C incorporated on the O sublattice paired with Sc incorporated on the Hf sublattice (C_O–Sc_Hf) in hafnium zirconate (space group #7) (polar orthorhombic phase, Hf and Zr in alternate (001) planes, charge 0, spin 1/2, on the O site with 2 Hf and 1 Zr at a mean 2.11 Å, about C1 symmetry, nucleus: Zr with 6 O at 2.04 to 2.34 Å and 1 C at 2.36 Å, 2.36 Å from the atom with the most spin) was studied in HSE06 (remark: this charge is never the stable one; the isotropic part is numerically unsure by about 3 MHz; the isotropic part lacks core polarization), where its isotropic ⁹¹Zr hyperfine coupling a equals -80.8 MHz.
Within HSE06, Ca on Zr's site next to F on O's site in monoclinic ZrO2 (space group P21/c) (charge 0, spin 1/2, on the O site with 3 Zr at a mean 2.09 Å, about C1 symmetry, nucleus: Zr with 7 O at 2.05 to 2.30 Å, 4.03 Å from the atom with the most spin) (remark: this charge is never the stable one; the isotropic part is numerically unsure by about 3 MHz; the isotropic part lacks core polarization) is found to have an isotropic ⁹¹Zr hyperfine coupling a of -9.32 MHz.